{"formula": "NiRu3Os6Cu6Zn2H2", "sg": "P3m1, no. 156", "xc": "r2SCAN", "shear modulus [GPa]": 111, "Young's modulus [GPa]": 288}
{"formula": "Mg2GeSeBrCl3", "sg": "P3m1, no. 156", "xc": "r2SCAN", "shear modulus [GPa]": 10, "Young's modulus [GPa]": 24}